DFT results

Crystal, Space group, System, Functional, Remark, Highest power factor over relaxation time (300 K) [×10¹⁰ W/(m K² s)], Highest power factor over relaxation time (600 K) [×10¹⁰ W/(m K² s)], Highest power factor over relaxation time (900 K) [×10¹⁰ W/(m K² s)]
RbBe2F5, C2, electrons, HSE06 with spin–orbit coupling, -, 3.2, 9.0, 16
Ca₃In₂As₄, "Pnnm, orthorhombic", electrons in the conduction band, HSE06 with spin–orbit coupling, -, 7.5, 18, 28
pyrite-type PtSb₂, "Pa3̄, cubic", electrons in the conduction band, HSE06 with spin–orbit coupling, -, 11, 36, 72
ordered Mg₀.₇₅Hg₀.₂₅S, "Pmn2₁, orthorhombic", electrons in the conduction band, r2SCAN with spin–orbit coupling, -, 2.2, 5.9, 10
Ga₂SiSe, "I4̄2d, tetragonal", p-type transport, r2SCAN with spin–orbit coupling, -, 17, 51, 85
SrP3, C2/m, electrons, HSE06 with spin–orbit coupling, -, 7.8, 22, 37
AgNbO3, Cmcm, electrons, HSE06 with spin–orbit coupling, -, 22, 60, 98
Ba₃Mg₂Sb₄, "C2/m, monoclinic", electrons in the conduction band, r2SCAN with spin–orbit coupling, "The undoped crystal's own electrons and holes change the coefficient by 10 μV/K or more up to 10²⁰ per cm³ at 300 K, up to 10²⁰ at 600 K and up to 10²⁰ at 900 K, and the second set's often at heavier doping and lower temperature too. Those values hang on the overlap, and on giving electrons and holes the same relaxation time. r2SCAN can close a real gap. HSE06 gives these bands no gap", 4.3, 7.9, 11